[r²SCAN+rVV10] Ca7TeBr12 (R-3): Te 5s electron count per atom (filled states) = 1.8, occupied Te 5s band centre relative to the VBM = -9.06 eV, Te 5p electron count per atom (filled states) = 5.4, occupied Te 5p band centre relative to the VBM = -0.40 eV, Br 4p electron count per atom (filled states) = 5.7, occupied Br 4p band centre relative to the VBM = -1.76 eV